[rVV10] MoWO6 in #6 (remark: doubtful): hole mass (harmonic mean over directions) = 1.777 m_e
[LDA] Al3Ga2InN6 in #8 (remark: doubtful): hole mass (harmonic mean over directions) = 0.685 m_e
[PBEsol] ScBiSTe2 in #160 (remark: doubtful: the gap is so narrow that the bands may be inverted): hole mass (harmonic mean over directions) = 0.127 m_e
[LDA] Bi3SbTe6 in #6, free-standing 2D crystal, 1 monolayer: hole mass (harmonic mean over directions) = 0.439 m_e
[r2SCAN+D4] In4TeSeS2 in #6: hole mass (harmonic mean over directions) = 0.297 m_e
[LDA] Ge2TeSe in #26, free-standing 2D crystal, 1 monolayer: hole mass (harmonic mean over directions) = 0.236 m_e
[SCAN] InB2Al3N6 in #1 (remark: doubtful: the cells may differ in a second way, such as a distortion that only some of them made, so their differences needn't come from the stated change): hole mass (harmonic mean over directions) = 1.614 m_e
[r2SCAN] MoW3S8 in #44: hole mass (harmonic mean over directions) = 0.629 m_e
[LDA] InGa2AlP4 in Amm2: hole mass (harmonic mean over directions) = 0.221 m_e, energy of mixing from In3AlP4 and Ga3AlP4 in the Amm2 structure = 18.70 meV/atom
[PBE] CrOCl in #59, free-standing 2D crystal, 1 monolayer: hole mass (harmonic mean over directions) = 0.732 m_e, largest spin moment on one atom = 3.057 μB
[r2SCAN] Ba2SrSnHf4O12 in I4/mmm: hole mass (harmonic mean over directions) = 1.138 m_e
[LDA+U] H2CuSO5 in P-1, sheet, 1 layer (remark: doubtful): hole mass (harmonic mean over directions) = 4.499 m_e
[RPBE] ScAlO3 in C2/m (remark: doubtful): hole mass (harmonic mean over directions) = 2.362 m_e
[mBJ] InGaScAlO6 in Cm: hole mass (harmonic mean over directions) = 3.640 m_e
[PBEsol] PdCs2Cl6 in #225 (remark: doubtful): hole mass (harmonic mean over directions) = 1.911 m_e
[PBE+D3(BJ)] Se5S in C2: hole mass (harmonic mean over directions) = 0.302 m_e, shear modulus (Hill average) = 16.34 GPa, Young's modulus (Hill average) = 40.20 GPa, highest zone-centre vibration of the computed cell = 295.9 cm⁻¹, Poisson's ratio (Hill average) = 0.230
[PBEsol] Au2NaK5O2 in #139 (remark: doubtful): hole mass (harmonic mean over directions) = 1.351 m_e
[PBE+D3(BJ)] ZrHf2S4Se2 in #12: hole mass (harmonic mean over directions) = 0.510 m_e, shear modulus (Hill average) = 26.79 GPa, Young's modulus (Hill average) = 64.77 GPa, Poisson's ratio (Hill average) = 0.209
[r2SCAN] Sc3Ga5BAl3N12 in #157: hole mass (harmonic mean over directions) = 0.753 m_e, energy of mixing from ScGa2AlN4 and ScB2AlN4 in the P3m1 structure = -1.839 meV/atom
[r2SCAN] SnTiZr2O8 in #119 (remark: doubtful): hole mass (harmonic mean over directions) = 2.946 m_e
[GLLB-SC] Cd3Se2S in #36: hole mass (harmonic mean over directions) = 0.311 m_e
[PBEsol] AlScN2 in #8: hole mass (harmonic mean over directions) = 1.412 m_e
[PBE] In4Al3GaO12 in R3 (remark: doubtful): hole mass (harmonic mean over directions) = 3.155 m_e
[PBE] MgCa2P2O8 in #166 (remark: doubtful): hole mass (harmonic mean over directions) = 2.696 m_e